Q: What does DFT (LDA) give for the (111) surface of Sc2CrH6 (Fm-3m) (7.5 Å film)?
A: The electron affinity χ is 2.61 eV.